wurtzite-stannite Cu2ZnGeS4 (space group Pmn21), Sb incorporated on the Ge sublattice | r2SCAN with HSE06 band edges | zero phonon line (electron capture at charge +1): 1.07 eV | relaxation energy (electron capture at charge +1): 0.29 eV | mean phonon energy (electron capture at charge +1): 40 meV | lower bound on the Huang Rhys factor (electron capture at charge +1): 7.2 | classical barrier to nonradiative capture (electron capture at charge +1): 0.53 eV | emission peak if radiative (electron capture at charge +1): 0.78 eV